First-principles data

At the optB88-vdW//PBE0-D3(BJ) level, the gas-phase reaction Al(CH3CH(CH2)CH3)2(Me-amd) → Al(CH3CH(CH2)CH2)(Me-amd) + CH3CH(CH3)CH3 (Me-amd: N,N'-dimethylacetamidinate) (remark: the same calculation in ωB97M-V missed its lab check on main-group barriers) shows an Eyring activation enthalpy at 298 K (single step) of 227.0 kJ/mol.
According to rev-vdW-DF2//r2SCAN+rVV10, the etch step (*Si)3SiBr + Br2(g) → (*Si)2SiBr2 + *SiBr (Br2 breaking the Si-Si back bond) on Si(111) with one Br on each top Si atom (lateral cell area of 1.15 nm²) (remark: not checked against measurements) has an E_ads of the reactant prior to reaction (more negative = stronger binding) of -0.21 eV.
At the r2SCAN level, an O atom (bonded to 1 Ga and 2 Zn; 3.91 Å from the defect) at interstitial H (charge -1; as a hydroxyl; nearest metals Ga at 2.5 Å, Zn at 2.5 Å, Ga at 2.9 Å, Zn at 2.9 Å and Zn at 3.2 Å) in low-density amorphous InGaZnO4 (4.75 g/cm³) (remark: not checked against measurements; a learned potential made the glass; metals trap two of the electrons, and in HSE06 such forms are almost never as stable as charge +1; includes a lasting rearrangement of the glass; without the cell's charged background, about 0.2 eV higher per unit of positive charge; with the core hole its sign may differ) shows an initial-state ΔBE(O 1s) vs. the O mean in the defect-free film of -0.42 eV and an initial-state O 1s core-level binding energy shift relative to the same atom in the defect-free structure of -0.20 eV.
At the ωB97X-D3(BJ) level, the product complex of the gas-phase protolysis Ta((CH3)3CN)(N(CH3)2)3 + HCl → Ta((CH3)3CN)(N(CH3)2)2Cl + HN(CH3)2 (spin singlet) shows a distance between the Ta and N atoms whose bond is broken in the reaction of 2.40 Å, a Ta–N Mayer BO (bond cleaved in the reaction) of 0.36, a distance between the H and Cl atoms whose bond is broken in the reaction of 2.62 Å, a H–Cl Mayer BO (bond cleaved in the reaction) of 0.02, a Ta–Cl distance (bond formed in the reaction) of 2.45 Å and a Mayer bond order (MBO) of the Ta–Cl bond created during the reaction of 0.83.
At the RPBE ΔSCF on r2SCAN+rVV10 geometries level, an Al atom (bonded to 2 C and Cl, and to 2 Ru and Al of the surface) of intact adsorbed AlMe2Cl on clean RuAl(110) slab (coverage 1.00 × 10¹⁴ cm⁻²) (remark: its lab check passed, but had no case like this; at best metastable, as a reacted form is lower) shows a ΔBE(Al 2p3/2) vs. the substrate peak of 1.25 eV.
According to PBEsol, Mg substituting for Ru at an ⟨a⟩-type edge dislocation on the prismatic plane in ruthenium metal (P63/mmc, #194) (b = 1/3⟨11-20⟩, ξ ∥ [0001], gliding on (1-100), periodic images of the defect 8.5 Å apart along the line) has a nearest-neighbor distance of Mg at the dislocation core of 2.66 Å, a Löwdin charge on Mg at the dislocation core of 1.13 e, a core-centre distance of the minimum-energy site of 1.6 Å and a ΔV/V (Voronoi) of its most favorable site in the clean core of 21.2 %.
At the rev-vdW-DF2 on r2SCAN+rVV10 geometries level, one Cl2 molecule + free-standing holey graphene (six-atom ring vacancy, 6 rim atoms each decorated with a single H) (remark: r2SCAN+rVV10 missed its lab check on the few such cases measured; Cl comes free of the sheet; one such state, which may not be the lowest) shows an energy relative to the free gas (dissociated) of -0.62 eV.
According to a collision-limit estimate on ωB97M(2)//PBE0-D3(BJ), the gas-phase reaction AlCl2(OH) → AlCl2 + OH (remark: not checked against measurements) has a log10 k∞ (s⁻¹), upper bound, 200 °C of -40.6, a log10 k∞ (s⁻¹), upper bound, 300 °C of -30.4 and a log10 k∞ (s⁻¹), upper bound, 400 °C of -23.3.
According to ωB97M-V//ωB97X-D3(BJ), gaseous Sn(vinyl)2 (name: divinyltin) has a weight of Sn-centered 5p orbitals in the vertical-ionization hole orbital of 45 %, a weight of Sn-centered 5s orbitals in the vertical-ionization hole orbital of 23 %, a weight of C-centered 2p orbitals in the vertical-ionization hole orbital of 20 %, a weight of H-centered 1s orbitals in the vertical-ionization hole orbital of 7 % and a r.m.s. radius of the orbital that loses an electron on vertical ionisation of 1.9 Å.
At the ωB97M-V/SMD//B3LYP-D4 with no outer waters level, the aqueous conversion of [Fe(NO3)2(H2O)4]⁺ (octahedral, sextet, ligand bound by 2 O) to [Fe(NO3)2(H2O)3]⁺ (pentagonal bipyramidal, sextet, ligand bound by 4 O) (balanced by liquid water; ligand, in any protonation state: nitrate) (remark: not checked against measurements) shows a change in standard Gibbs free energy at 25 °C of -21.0 kJ/mol.
At the scalar-relativistic r2SCAN level, a neutral Ge atom interacting with a neutral Y atom in vacuum (energetically lowest electronic state obtained) shows an energy of the next electron configuration found above the lowest at 2 Å separation of 0.69 eV and an energy of the next electron configuration found above the lowest at 2.2 Å separation of 0.19 eV.
At the optB88-vdW//rev-vdW-DF2 level, *NH3 → *NH2 + *H on Mo(110) predosed with bromine to 6.2 atoms nm⁻² (simulation cell of 1.12 nm² in the surface plane) (remark: not checked against measurements) shows a reaction energy relative to isolated adsorbed species, without coadsorbate interactions of -0.55 eV.